compound & space group & theory & electric field gradient V$_{zz}$ at B [×10²¹ V/m²] & electric field gradient asymmetry η at the boron nucleus & B NQCC (absolute value) [MHz] & highest zero-field quadrupole resonance frequency of the B nuclei [MHz] \\
\hline
Mn3B2 & P4/mbm & DFT-r2SCAN & -0.23 & 0.25 & 0.226 & 0.114 \\